Computed values

## BaCo2F6 (P-31m), Fe on the Co site, site fraction 1/6
PBEsol+DMFT results
largest long-lived d-shell local moment in the paramagnetic state: 3.912 μB
largest instantaneous d-electron local moment: 3.922 μB

## Ta2Pt9Ni (P4/mmm), neutral Pt vacancy (site 3 of 4), 24 atoms/cell
PBEsol+DMFT results
largest long-lived d-shell local moment in the paramagnetic state: 0.821 μB
largest instantaneous d-electron local moment: 1.081 μB

## MgAl2O4 (Cmcm), Ni substituting for Mg, 1 in 6
PBEsol+DMFT results
largest long-lived d-shell local moment in the paramagnetic state: 1.879 μB
largest instantaneous d-electron local moment: 1.910 μB

## Co4Pt2Cu (R-3m)
PBEsol+DMFT results
largest long-lived d-shell local moment in the paramagnetic state: 1.326 μB
largest instantaneous d-electron local moment: 1.777 μB
quasiparticle mass enhancement factor m*/mb: 3.389

## TaW3MoN5 (P3m1), P substituting for N (site 1 of 5), 1 in 20
PBEsol+DMFT results
largest long-lived d-shell local moment in the paramagnetic state: 0.137 μB
largest instantaneous d-electron local moment: 1.726 μB

## SnNi2Se3(0001) slab (P-3m1), thickness t = 10.1 Å
PBEsol+DMFT results
largest long-lived d-shell local moment in the paramagnetic state: 0.322 μB
largest instantaneous d-electron local moment: 1.098 μB
quasiparticle mass enhancement factor m*/mb: 1.297

## TiV2, slab model of the (110) surface, thickness t ≈ 9 Å
PBEsol+DMFT results
largest long-lived d-shell local moment in the paramagnetic state: 0.508 μB
largest instantaneous d-electron local moment: 2.044 μB
quasiparticle mass enhancement factor m*/mb: 1.344

## ordered NiSi0.125Ge0.875 (R3)
PBEsol+DMFT results
largest long-lived d-shell local moment in the paramagnetic state: 0.040 μB
largest instantaneous d-electron local moment: 0.973 μB
quasiparticle mass enhancement factor m*/mb: 1.177

## Fe2Pd (Fd-3m), neutral Fe antisite on the Pd site, 24 atoms/cell
PBEsol+DMFT results
largest long-lived d-shell local moment in the paramagnetic state: 2.660 μB
largest instantaneous d-electron local moment: 2.850 μB

## NbSn3S8 (P3m1), Br on the S site (site 3 of 8), site fraction 1/24
PBEsol+DMFT results
remark: doubtful: the cells may differ in a second way, such as a distortion that only some of them made, so their differences needn't come from the stated change
largest long-lived d-shell local moment in the paramagnetic state: 0.343 μB

## LiLa2FeO6 (R-3), Zn on the Fe site, site fraction 1/4
PBEsol+DMFT results
remark: not the ground state
largest long-lived d-shell local moment in the paramagnetic state: 2.819 μB
largest instantaneous d-electron local moment: 3.093 μB

## Sc2ZrCoCu2Al3(010) slab (Amm2), thickness t = 5.7 Å
PBEsol+DMFT results
largest long-lived d-shell local moment in the paramagnetic state: 0.107 μB
largest instantaneous d-electron local moment: 1.375 μB
quasiparticle mass enhancement factor m*/mb: 1.038